DFT results

DFT-PBEsol predicts that tetragonal CaCo₂As₂ (#129) has a magnetic moment of 0.10 μ_B/atom.

DFT-PBEsol predicts that a thin film exposing the (100) face of Ir₂CoNi (~7 Å thick, outermost Co replaced by Ru) has a magnetic moment of 0.19 μ_B/atom.

HSEsol predicts that monoclinic NiC₂N₂S₂ (#12) has a magnetic moment of 0.29 μ_B/atom.

DFT-PBEsol predicts that the (110) surface of SmRh (Pm-3m) (9.7 Å film) has a magnetic moment of 2.75 μ_B/atom.

hybrid DFT (HSE06) predicts that monoclinic NdO₂ (neodymium dioxide) (#12) has a magnetic moment of 1.00 μ_B/atom.

hybrid DFT (HSE06) predicts that the (100) surface of FeCo2Pt (I-4m2) (5.4 Å film) has a magnetic moment of 1.95 μ_B/atom.

OFR2 predicts that cubic CmAs (#225) has a magnetic moment of 3.48 μ_B/atom.

SCAN predicts that cubic Fe₆NiPtN₂ (#225) has a magnetic moment of 1.76 μ_B/atom.

hybrid DFT (HSE06) gives tetragonal Fe₄IrAl₅ (110) (#123) (6.1 Å slab) a magnetic moment of 1.01 μ_B/atom.

DFT (r2SCAN) gives triclinic ZnVO₃ (#2) a magnetic moment of 0.20 μ_B/atom.

hybrid DFT (HSE06) gives the (112̄0) facet of rhombohedral RbRuF₆ (rubidium hexafluororuthenate(V)) (#166) (11.7 Å slab) a magnetic moment of 0.38 μ_B/atom.

DFT (r2SCAN) predicts that tetragonal Co₃PdNi₂ (110) (#123) (7.1 Å slab) has a magnetic moment of 1.30 μ_B/atom.

DFT (r2SCAN) predicts that ThCr2Si2-type RbCo₂Se₂ has a magnetic moment of 0.99 μ_B/atom.

DFT-PBEsol gives monoclinic Mn₂Sn₃O₈ (#12) a magnetic moment of 0.77 μ_B/atom.

hybrid DFT (HSE06) gives SrCo2PAs (I4mm) a magnetic moment of 0.36 μ_B/atom.

MGGAC predicts that hexagonal CrRu₃ (0001) (#194) (6.3 Å slab) (remark: doubtful) has a magnetic moment of 0.29 μ_B/atom.

DFT-PBEsol predicts that rhombohedral Ba₄HfRu₃O₁₂ (#166) has a magnetic moment of 0.16 μ_B/atom.

DFT (LDA) predicts that cubic WMn₂Ga (#225) has a magnetic moment of 0.20 μ_B/atom.

DFT (r2SCAN) gives tetragonal WCo₃ (100) (#139) (5.3 Å slab) (remark: doubtful) a magnetic moment of 0.76 μ_B/atom.

DFT (r2SCAN) gives rhombohedral Fe₅Pt (112̄0) (#166) (3.9 Å slab) (remark: not the ground state) a magnetic moment of 2.66 μ_B/atom.

DFT (LDA) predicts that hexagonal VPd₃ (0001) (#194) (8.8 Å slab) has a magnetic moment of 0.22 μ_B/atom.

MS-B86bl gives the (11-20) surface of MnPtGe (P-6m2) (6.4 Å film) a magnetic moment of 1.34 μ_B/atom.

HISS predicts that trigonal CsYMnBr₆ (112̄0) (#149) (14.0 Å slab) has a magnetic moment of 0.56 μ_B/atom.

DFT (LDA) gives tetragonal YScCr₂O₈ (#119) a magnetic moment of 0.16 μ_B/atom.

DFT (r2SCAN) predicts that tetragonal Cu₄MnSe₄ (001) (#121) (11.1 Å slab) has a magnetic moment of 0.34 μ_B/atom.

DFT (r2SCAN) predicts that tetragonal Mn₂CoNi (100) (#119) (5.2 Å slab) has a magnetic moment of 2.69 μ_B/atom.

DFT-PBEsol predicts that tetragonal K₂MnI₂Cl₄ (#139) has a magnetic moment of 0.33 μ_B/atom.

DFT-PBEsol predicts that RbMoCl6 (R-3m) has a magnetic moment of 0.12 μ_B/atom.

DFT-PBEsol gives orthorhombic Ti₅Ni₄Pd₂Al (#44) a magnetic moment of 0.06 μ_B/atom.

DFT-PBEsol predicts that a thin film exposing the (010) face of IrGa₂O₆ (approximately 10 Å thick, indexed in the ordered unit cell, with S on the outermost O sites) has a magnetic moment of 0.02 μ_B/atom.

DFT (r2SCAN) gives tetragonal MnNiCu₂ (100) (#139) (3.5 Å slab) a magnetic moment of 1.22 μ_B/atom.

DFT (r2SCAN) predicts that monoclinic Pd₃Ni₇ (100) (#12) (6.4 Å slab) has a magnetic moment of 0.73 μ_B/atom.